Q: What does r2SCAN give for KTlMg2F6 (space group No. 123)?
A: The theoretical lowest direct bandgap is 5.19 eV and the theoretical energy gap including spin-orbit interaction is 4.86 eV.